First-principles data

| formula | space group | case | functional | remark | result |
|---|---|---|---|---|---|
| bare Mo(110) | - | reaction Mo(PhEt)2 → Mo(PhEt)* + PhEt* (Mo(PhEt)2 = bis(ethylbenzene)molybdenum) at a full inhibitor layer of pyridine (bound by pyridine → C5H4N* + ½ H2; 4.6 per nm²), 1.54 nm² cell | rev-vdW-DF2//r2SCAN+rVV10 | not checked against measurements; a structure isn't fully relaxed; a surface atom is drawn up, over an unknown barrier; from a constrained structure, not a true saddle | transition-state energy (relative to the separated reactants) 6.38 eV; activation barrier (from the adsorbed state) 7.05 eV; shift of the transition-state energy by the inhibitor (inhibited less uninhibited surface, each at its best site) 9.28 eV |
| InGaZnO₄ (amorphous, low density, 5.24 g/cm³) | - | O atom (bonded to 2 In, 1 Ga and 1 Zn; 3.39 Å from the defect) at an O vacancy holding one H (charge -1; as H on metal; the missing O was bonded to 1 In, 1 Ga and 1 Zn; nearest metals Zn at 1.6 Å, Ga at 2.1 Å, In at 2.7 Å, In at 3.6 Å and In at 3.7 Å) | LAK on r2SCAN geometries | such values missed their lab check; a learned potential made the glass; metals trap two of the electrons, and in HSE06 such forms are almost never as stable as charge +1; includes a lasting rearrangement of the glass | quadrupole coupling C_Q of ¹⁷O 2.27 MHz |
| amorphous In-Ga-Zn oxide (In:Ga:Zn = 1:4:1) | - | O atom (bonded to 2 Ga and 1 Zn; 2.64 Å from the defect) at an O vacancy (charge +2; the missing O was bonded to 3 Ga; nearest metals Ga at 2.0 Å, Ga at 2.1 Å, Ga at 2.2 Å, Ga at 2.9 Å and Ga at 3.5 Å) | r²SCAN | such values missed their lab check; a learned potential made the glass; includes a lasting rearrangement of the glass | quadrupole coupling C_Q of ¹⁷O 5.46 MHz; field-gradient asymmetry η 0.46 |
| gas-phase dissociative ionization e⁻ + GeH(vinyl) → Ge(vinyl) + H⁺ + 2 e⁻ | - | - | PBE0-D3(BJ)//ωB97X-D3(BJ) | not checked against measurements | thermochemical threshold energy at 0 K 16.46 eV |
| the reaction CF4* → CF3* + F* on Rh(111) | - | - | harmonic transition-state theory on optB88-vdW//rev-vdW-DF2 | the same calculation in rev-vdW-DF2 missed its lab check on barriers | log10 of the forward rate constant in s⁻¹ (200 °C) -6.6; log10 of the forward rate constant in s⁻¹ (300 °C) -3.1; log10 of the forward rate constant in s⁻¹ (400 °C) -0.6; log10 of the backward rate constant in s⁻¹ (300 °C, per site at unit coverages) -5.1; log10 of the reaction probability per collision from the gas (300 °C) -15.9 |
| h-BN | P63/mmc | C on N's site, at the measured lattice, charge 0, spin 1/2, about D3h symmetry, nucleus: N with 3 B at 1.44 to 1.45 Å, 2.54 Å from the atom with the most spin, mean of 6 alike | PBEsol on HSE06 geometries | - | isotropic ¹⁴N hyperfine coupling a 0.06 MHz; axial ¹⁴N hyperfine coupling b (A∥ = a + 2b) 1.36 MHz; quadrupole coupling eQVzz/h of ¹⁴N -0.57 MHz; net spin on the atom (in its Voronoi cell) 0.027 electrons |
| Cl/Si(100)-(2×1) (two Cl per dimer, one on each atom) | - | one impact of a neutral 5 eV H atom, incident along the normal, on a line that passes 1.91 Å from Si 1.2 Å below the top and 0.14 Å from Si 2.5 Å below the top, slab at 0 K, depths below the host's highest atom, negative above it | r2SCAN molecular dynamics | one trajectory, not a mean | depth of the projectile (at 40.2 fs) -4.78 Å |
| amorphous In-Ga-Zn oxide (In:Ga:Zn = 1:1:4) | - | Zn atom (bonded to 4 O at 1.87 to 2.13 Å) (the higher in coupling of 2 such), defect-free, quenched sample 2 | r2SCAN with semicore states | such values missed their lab check; a learned potential made the glass; the sign means little, as η is near 1 | quadrupole coupling C_Q of ⁶⁷Zn 28.9 MHz |
| NiO (bulk) | Fm-3m | etch reaction NiO(s) + 2 Hhfac(g) → Ni(hfac)2(g) + H2O(g) | HSE06-D3(BJ)//r2SCAN+rVV10 | only r2SCAN+rVV10 has a lab check's verdict; a structure isn't fully relaxed; another spin state is close in energy | overall reaction energy per atom removed 0.45 eV |
| amorphous In-Ga-O with In:Ga = 1:5 | - | Ga atom (bonded to 5 O at 1.81 to 2.22 Å), undefected host, quenched structure no. 2 | r²SCAN | such values missed their lab check; a learned potential made the glass | quadrupole coupling C_Q of ⁷¹Ga 25.6 MHz; field-gradient asymmetry η 0.52 |
| a free-standing (100) film of 8 cation layers cut from tetragonal (P42/nmc) ZrO2 | - | indexed on a 3.6 × 3.6 × 5.2 Å cell, with 3 HCl taken up on each face per 37 Å² cell | r2SCAN on r2SCAN+rVV10 geometries | not checked against measurements; rough, as the bare film leaves this phase | energy change from the bare film (per HCl taken up, negative if favorable) -1.270 eV |
| tetragonal perovskite barium titanate | - | Mo_Ti center, chemical potentials referenced to the elemental phases | HSE06 | the perfect host is probably unstable at 0 K; a hybrid suits this metal reservoir poorly; not checked against measurements | formation energy with Fermi level in mid gap 2.41 eV; most stable charge with Fermi level in mid gap 2 e; formation energy with Fermi level at valence band top (charge +2) -0.96 eV; formation energy with Fermi level at valence band top (charge +1) 1.42 eV; formation energy with Fermi level at valence band top (charge -1) 6.76 eV; formation energy with Fermi level at valence band top (charge -3) 12.69 eV |
| β-Si3N4(0001) with 6.0 NH2 and 6.0 NH per nm² | - | band of the symmetric Hf-O stretch of O bonded to C and Hf (one mode per cell) at the reacting site after the step N-H* + Hf(OMe)4 → N-Hf(OMe)3* + MeOH, 1.5 nm² cell | PBEsol | not checked against measurements; the product may have lower forms; less sure, as it couples to atoms that were held | infrared intensity (per cell, field normal to the surface) 12 km/mol |
| gaseous CF3CH2CH3 | - | name: 1,1,1-trifluoropropane | ωB97X-D3(BJ) | - | zero-point energy 2.222 eV |
| HF + SiH₃(OH) → SiH₃F + H₂O (in water) | - | 1 M undissociated species in pure water, implicit solvent only | ωB97M-V/C-PCM//B3LYP-D4 | checked against only a few measurements | Gibbs energy of reaction at 25 °C -29.6 kJ/mol |
| bare (100) face of TiN | - | N atom (bonded to N) of intact adsorbed N2, surface concentration Γ = 0.86 nm⁻² | PBEsol ΔSCF on r2SCAN+rVV10 geometries | not checked against measurements | core-level N 1s binding-energy shift (relative to N bonded to N in gaseous N2, after adding the adsorbate-free surface's work function) -7.44 eV |